the aqueous cleavage of the Si-N bond of SiF3-N(SiH3)2 (a cluster model of silicon nitride) by HF with acetic acid (3 further explicit waters, etchant at 1 mol/L, its parts already together, associative path) was studied in ωB97M-V/SMD//B3LYP-D4 (remark: this method missed its lab check; the change with temperature is unreliable; another of the molecules may react from a side branch more easily; ωB97M-V's Si-N barriers are far below those from measured etch rates), where its Gibbs energy barrier at 80 °C (largest rise from the reactants or any minimum reached first) equals 38.3 kJ/mol.

the gas-phase oxidative addition Ru(PhEt) + SiHCl3 → RuH(SiCl3)(PhEt) (PhEt: ethylbenzene) was studied in r2SCAN-D4//ωB97X-D3(BJ) (ωB97X-V for some structures) (remark: the same calculation in ωB97M-V missed its lab check on transition metals' reaction enthalpies; an atom bridges the metal and another atom in the product), where its reaction enthalpy at 298 K equals -279.2 kJ/mol.

S on N's site next to interstitial H in BN in F-43m (charge +1, spin 1/2, about Cs symmetry, nucleus: N with 4 B at 1.53 to 1.57 Å, 3.6 Å from the atom with the most spin, mean of 2 alike) was studied in HSE (remark: this charge is never the stable one), where its principal ¹⁴N hyperfine value (smallest in size) equals 6.71 MHz, its principal ¹⁴N hyperfine value (middle in size) equals 6.74 MHz, its principal ¹⁴N hyperfine value (largest in size) equals 8.29 MHz and its core-polarization part of the isotropic ¹⁴N hyperfine coupling equals -0.31 MHz.

the aqueous cleavage of the Si-Si bond of SiH2(OH)-SiH3 (a cluster model of silicon) by HF with H3O⁺ (3 further explicit waters, etchant at 1 mol/L, its parts already together, associative path) was studied in r2SCAN-D4/SMD//B3LYP-D4 (remark: this method missed its lab check), where its Gibbs energy barrier at 25 °C (largest rise from the reactants or any minimum reached first) equals 102.4 kJ/mol and its log10 of the Eyring rate per bond in s⁻¹ (25 °C, 1 mol/L of preassociated etchant) equals -5.1.

Within r2SCAN ΔSCF on r2SCAN+rVV10 geometries, a C atom (in CH3; bonded to 3 H, and to 3 Co of the surface) of reacted SiMe3(NHSiMe3) (split into C5H16NSi2 (on Co) and CH3 (on Co)) on bare Co(0001) (coverage 0.68 per nm²) (remark: not checked against measurements; other products may be lower) is found to have a core-level C 1s binding-energy shift (relative to C bonded to 3 H and Si in gaseous SiMe3(NHSiMe3), after adding the adsorbate-free surface's work function) of -0.82 eV, an initial-state part of the C 1s shift (relative to C bonded to 3 H and Si in gaseous SiMe3(NHSiMe3), after adding the adsorbate-free surface's work function) of 2.35 eV and a final-state (screening) part of the C 1s shift (relative to C bonded to 3 H and Si in gaseous SiMe3(NHSiMe3), after adding the adsorbate-free surface's work function) of -3.17 eV.

gaseous RhCp(cod) (name: (1,5-cyclooctadiene)(cyclopentadienyl)rhodium) was studied in binary-encounter-Bethe (BEB) theory on G0W0 levels//ωB97X-D3(BJ) (remark: not checked against measurements), where its total electron-impact ionization cross section at 8 eV equals 0.279 Å², its total electron-impact ionization cross section at 10 eV equals 1.81 Å², its total electron-impact ionization cross section at 12 eV equals 4.23 Å², its total electron-impact ionization cross section at 15 eV equals 9.25 Å², its total electron-impact ionization cross section at 20 eV equals 18.3 Å² and its total electron-impact ionization cross section at 30 eV equals 31.0 Å².

Ca+Ta co-substituted Hf₀.₅Zr₀.₅O₂ with the tetragonal P42/nmc structure (cation-site fractions: 3.12% Ca, 6.25% Ta) (zero pressure, one Zr₁₅Hf₁₄Ta₂CaO₆₄ SQS) was studied in GGA-PBEsol (remark: not checked against measurements; the tetragonal cell is distorted, and is tetragonal only on average), where its mean optical permittivity equals 5.40.

Within r2SCAN+rVV10, wurtzite GaN co-doped with Sr (8.33% of cation sites) and Hf (8.33% of cation sites) (zero pressure, one Ga₄₀Sr₄Hf₄N₄₈ SQS) is found to have a mean Born effective charge of Ga (perpendicular to c) of 2.68 e, a mean Born effective charge of Ga (along c) of 2.80 e, a mean Born effective charge of Sr (perpendicular to c) of 2.30 e, a mean Born effective charge of Sr (along c) of 2.49 e, a mean Born effective charge of Hf (perpendicular to c) of 3.59 e and a mean Born effective charge of Hf (along c) of 4.22 e.

an O vacancy in amorphous Ga-Zn oxide (Ga:Zn = 5:1) (Fermi level at the conduction band minimum, against ½O2) was studied in r²SCAN (remark: a learned potential made the glass; not checked against measurements), where its standard deviation over samples of the formation energy at the most stable site (charge +2) equals 0.20 eV.

Within DD-PBE0 on HSE06 geometries, K_Al in 2H-AlN (charge -1, spin 1/2, about Cs symmetry, nucleus: Al with 4 N at 1.88 to 1.90 Å, 3.2 Å from the atom with the most spin, mean of 2 alike) is found to have a quadrupole coupling eQVzz/h of ²⁷Al of 2.26 MHz and a net spin on the atom (in its Voronoi cell) of -0.001 electrons.

V_In-Ti_In in bixbyite In₂O₃ in Ia3̄ (first In site 6-coordinate by O, mean 2.18 Å, second In site 6-coordinate by O, mean 2.19 Å, spin-only moments 1 μB (charge -1) and 0 μB (charge -2), charge -1 in a higher-lying local minimum) was studied in DD-r2SCAN (remark: one charge is never the lowest (negative U); such values missed their lab check), where its vertical emission energy if radiative (electron capture at charge -1) equals 0.26 eV and its vertical photoionization energy (electron release from charge -2) equals 2.59 eV.

Within ωB97M-V//r2SCAN+rVV10, MoO₂Cl₂ on GaN(0001) with 0.75 Cl per top Ga atom (molecular adsorbate, areal density 0.95 nm⁻²) (remark: not checked against measurements; distant slab atoms move, so it may depend on the cell's size; the slab has an unscreened polarization field) is found to have an adsorption energy (negative if bound) of -0.67 eV.